Computed values

* missing O atom near the interface of amorphous Al2O3 with amorphous InGa3Zn2O8, d_int = 0.8 Å (in a-InGa3Zn2O8, from interface #2): r2SCAN (remark: one site in one model; shallow levels aren't counted; a lower structure may be missing) thermodynamically stable charge state for all Fermi levels in the gap of amorphous InGa3Zn2O8 2 e
* F-decorated O vacancy near the interface of amorphous HfO2 on amorphous InGa3Zn2O8, d_int = 0.2 Å (in a-HfO2, from interface #1): r2SCAN (remark: one site in one model; shallow levels aren't counted) thermodynamically stable charge state for all Fermi levels in the gap of amorphous InGa3Zn2O8 1 e